- orthorhombic V3B4(001)/cubic HoTl(110) junction: r2SCAN+rVV10 ideal work of separation 3.30 J/m2, shortest nearest-neighbour distance across the interface 2.76 Å, Φ(V3B4) − Φ(HoTl) 0.32 eV
- AuAl2/GaN(000-1) interface: r2SCAN with HSE06 band edges (remark: this method failed its lab check) electron barrier height 0.77 eV, hole barrier height 2.38 eV